Calculated properties

DFT (r2SCAN) run on tetragonal Ca2Pt3ZnSi4 (P-4m2) finished: electronic density of states near the Fermi level (within about 0.4 eV) = 0.359 states/eV per atom